crystal, symmetry, functional, depth of a free layer's highest filled level below the vacuum's [eV], step in the vacuum level across a free layer [eV], calculated excess of a free layer's band gap over the crystal's [eV], net moment of a free layer [μB per nm²], exfoliation energy [meV/Å²]
Ag1 Cd1 Cs2, "R3m, no. 160", vdW-DF3-opt2, 2.21, 0.00, 0.00, 0, 10.5
Ni2 Ta1 Te2, "Pnma, no. 62", r2SCAN+rVV10, 4.47, 0.00, 0.00, 0, 22.5